DFT results

Calculations on N3Ti2Zr2 [C2/m, #12] with r2SCAN yield a calculated electronic band gap of 0.00 eV.